formula  method  remark  specific resistance (resistance × area) [fΩ m²]  mean reflection coefficient for electrons [%]  area-normalized Landauer conductance [×10¹⁵ S/m²]
Σ5 (001) twist grain boundary in rock-salt TiN  LAK + Landauer transport  the same calculation in r2SCAN missed its lab check on pure metals' clean boundaries  1.21  57.7  0.4772